DFT results

InGaZnO₄ in the amorphous phase, Ga atom (bonded to 4 O; 3.42 Å from the defect) at an O vacancy (charge 0; the missing O was bonded to 3 In and 1 Ga; nearest metals Ga at 1.4 Å, In at 1.9 Å, In at 2.2 Å, In at 2.6 Å and Ga at 3.4 Å) by LAK on r2SCAN geometries (remark: such values missed their lab check; a learned potential made the glass) -> nuclear quadrupole coupling constant C_Q of ⁷¹Ga 16.6 MHz
amorphous Ga2O3, Ga atom (bonded to 4 O at 1.83 to 1.93 Å), defect-free, quenched sample 1 by HSE06 on r2SCAN geometries (remark: such values missed their lab check; a learned potential made the glass) -> nuclear quadrupole coupling constant C_Q of ⁷¹Ga -12.8 MHz
a-InGaZnO (In:Ga:Zn = 1:3:2), Ga atom (bonded to 4 O; 3.89 Å from the defect) at an O vacancy holding one H (charge +1; as H on metal; the missing O was bonded to 3 Ga; nearest metals Ga at 1.7 Å, Ga at 2.0 Å, Ga at 2.2 Å, Ga at 3.5 Å and Ga at 3.5 Å) by HSE06 on r2SCAN geometries (remark: such values missed their lab check; a learned potential made the glass) -> nuclear quadrupole coupling constant C_Q of ⁷¹Ga 33.7 MHz
amorphous indium-gallium oxide (1:5 In:Ga), Ga atom (bonded to 4 O at 1.81 to 1.87 Å), defect-free, quenched sample 2 by LAK on r2SCAN geometries (remark: such values missed their lab check; a learned potential made the glass) -> nuclear quadrupole coupling constant C_Q of ⁷¹Ga 21.9 MHz